Ag2Ba6CdSi4Te16 (I-42d) (temperature: 300) was studied in Boltzmann equation in PET-MAD, on a structure that the potential relaxed and DFT didn't, where its average lattice thermal conductivity at 300 K from the Boltzmann transport equation with a machine-learned potential equals 0.47 W m-1 K-1, its lattice thermal conductivity (LTC) along the highest-LTC direction, MLFF-based BTE, 300 K equals 0.49 W m-1 K-1, its Boltzmann-transport lattice thermal conductivity κl along the poorest-conducting direction at 300 K from a machine-learned force field equals 0.45 W m-1 K-1, its κL,max/κL,min at 300 K (MLIP, BTE) equals 1.09, its isotopically pure mean κL at 300 K (MLIP, BTE) equals 0.47 W m-1 K-1 and its MLIP-predicted mean relative line width of the phonon modes at 300 K from the Peierls-Boltzmann equation equals 4.58 %.
Within r2SCAN, the (201) surface of Li3Mg2In3 (P-4m2) is found to have a surface energy per unit area of 0.55 J m⁻².